DFT results

[DD-PBE0 on HSE06 geometries] gallium(III) nitride (GaN), aluminum–nitrogen complex (Al_Ga–N_i), charge 0, spin 1/2, about C1 symmetry, nucleus: Ga with 4 N at 1.91 to 1.95 Å, 2.49 Å from the atom with the most spin (remark: the isotropic part lacks core polarization): isotropic ⁶⁹Ga hyperfine coupling a = 176 MHz, axial ⁶⁹Ga hyperfine coupling b (A∥ = a + 2b) = 20.1 MHz